Simulation summary

crystal, symmetry, system, functional, elastic Debye temperature [K]
GaScYN3, "P3m1, #156", -, PBEsol, 547.8
ordered In0.5Ga0.5N, "P-4m2, #115", -, PBEsol, 468.5
Al3Ag, P4/mmm, on the lattice of Ru3Ag, PBEsol, 481.7
Ta3HfB8, "P6/mmm, #191", -, PBEsol, 669.4
ordered Si0.5Sn0.5, "Imm2, #44", -, PBEsol, 275.8
Al3BN2P2, "P-4m2, #115", +1.6% strain applied along the [001] axis, PBEsol, 795.1
Ti2RuAl, P4/mmm, -, r2SCAN, 424.6
NbRh3, Pm-3m, -, PBEsol, 511.7
VMoC, P3m1, -, PBEsol, 657.8
TaNbTi2N4, "Cmmm, #65", -, PBEsol, 700.0
ordered InP0.75As0.25, "P-4m2, #115", -, PBEsol, 278.8
TiSiO4, "F-43m, #216", -, PBEsol, 453.3